Computed values

Crystal, Space group, System, Theory, Remark, Mean electron mass [m_e]
Hf3SSe5, "Cm, #8", -, rev-vdW-DF2, doubtful, 0.44
Pt4SeS3Te4, -, isolated sheet, r²SCAN, doubtful, 1.19
MgCdZn2Si2O8, "C2/m, #12", -, r²SCAN, -, 0.33
BiSbI6, "R3, #146", -, revPBE+D3, doubtful, 0.53
WSSe, "R3m, #160", "isolated sheet, thickness 1 layer", PBE+D3(BJ), doubtful, 0.69
Hf3ZrN4Cl4, "Cm, #8", "isolated sheet, thickness of 2 layers", optB88-vdW, -, 0.62
HfSnS4, "Imma, #74", -, GGA-PBEsol, -, 0.26
BiSbTe3, R3m, "sheet, 3 layers", PBE+D3, -, 0.09
KNaPdH4, "I-4m2, #119", -, GGA-PBE, -, 0.62
Zn3CdS3Se, "Amm2, #38", -, GGA-PBE, -, 0.13
In2SeS, "Pmn2_1, #31", -, DFT-LDA, -, 0.21
Hg2ZnCdTe4, I-42m, -, r²SCAN, -, 0.03
CdHgZnS3, Imm2, -, DFT-LDA, -, 0.08
CsTlSnCl6, "F-43m, #216", -, DFT-LDA, -, 0.50
AgCrP2Se6, "C2, #5", -, GGA-PBE, -, 0.91
NaLiH2, "P4/mmm, #123", -, r²SCAN, doubtful, 0.47
In2TeSe, "Cm, #8", "isolated sheet, thickness of 2 layers", PBE+D3(BJ), -, 0.14
orthorhombic GeSe, -, -, DFT-LDA, doubtful: the gap is so narrow that the bands may be inverted, 0.19
Ge2N2O, "Cmc2_1, #36", -, GGA-PBEsol, -, 0.32
rucklidgeite (PbBi2Te4), -, "isolated sheet, thickness of 2 layers", optB88-vdW, -, 0.10
Ge2SSe, "P2_1/m, #11", -, WC, -, 0.25
CaCdF4, "Pmmn, #59", -, GLLB-SC, -, 0.69
AlIn2GaN4, "Cm, #8", -, DFT-LDA, -, 0.13
Sc4In2AlGaN8, "Fmm2, #42", -, r²SCAN, -, 0.73
PbAs2Se2Te2, "R-3m, #166", "isolated sheet, thickness 1 layer", DFT-LDA, -, 0.08
Sc2YInO6, R3, -, GGA-PBE, -, 0.56
MgCd3HgTe5, "Imm2, #44", -, GGA-PBE, -, 0.05
MgZnSnSiO6, "R3, #146", -, RPBE, -, 0.30
MgCd2Te3, "Cm, #8", -, GGA-PBEsol, doubtful: it relaxed to a cell whose proportions differ from the given one's by over 8%, 0.10
AlBCO, "P3m1, #156", -, rev-vdW-DF2, -, 0.51
BiInSe3, "R3m, #160", "isolated sheet, thickness of 2 layers", PBE+D3(BJ), doubtful, 0.15
In6Se5S, "Cm, #8", -, PBE+D3(BJ), -, 0.08